Simulation summary

MgAl3 (Cmmm), +3% biaxial strain in the (001) plane / DFT (PBEsol) (remark: without LO-TO splitting) / highest optical phonon frequency at Γ: 305 cm^-1
Pt2AuSn (#225) / DFT (PBE) / formation energy: -0.19 eV per atom
MnP-type PdSi (#62), ε_biax = -0.75% in the (001) plane / rev-vdW-DF2 / density of states within about 0.2 eV of the Fermi energy: 0.287 states/eV per atom
L12 LiAl3 / DFT (r2SCAN) / cell volume per atom: 16.0 Å3/atom